Simulation summary

Within r2SCAN+D3(BJ)+SOC, the neutral N vacancy (V_N) in Mg2YSnN (P4/mmm) (supercell size: 30 atoms, reference: pure elements) (remark: doubtful: it includes the strain energy of another functional's geometry) is found to have a ΔE_f of 3.01 eV.
A neutral interstitial N atom (N_i) in Au6Zn8Sn (R-3) (supercell size: 30 atoms, reference: pure elements) was studied in PET-OMAD-S (machine-learned potential), where its ΔE_f equals 1.36 eV.
The neutral vanadium vacancy (Vac_V) (site 5 of 5) in V12CuGe3 (Pmmm) (supercell size: 32 atoms, reference: pure elements) was studied in HSE (remark: doubtful: it includes the strain energy of another functional's geometry), where its ΔE_f equals 2.28 eV.
Within HSE, neutral Al on the B site (Al_B) in AlB4N5 (I-4) (supercell size: 30 atoms, reference: pure elements) is found to have a ΔE_f of 1.35 eV.
Within GGA-PBEsol, the neutral H vacancy (V_H) in CaAgRhH6 (F-43m) (supercell size: 72 atoms, reference: pure elements) is found to have a ΔE_f of 1.14 eV.
Within r2SCAN+SOC, a neutral interstitial N atom (N_i) in BaCa3Pd8 (P3m1) (supercell size: 36 atoms, reference: pure elements) is found to have a ΔE_f of 0.56 eV.
The neutral O vacancy (V_O) (2-fold site) in zinc metatitanate (ZnTiO3) (P-1) (supercell size: 30 atoms, reference: pure elements) was studied in AM05 (remark: doubtful: it includes the strain energy of another functional's geometry), where its ΔE_f equals 4.61 eV.
Neutral Zn on the Ge site (Zn_Ge) in Mn6ZnGeN2 (P4/mmm) (supercell size: 40 atoms, reference: pure elements) was studied in r²SCAN, where its ΔE_f equals -0.52 eV.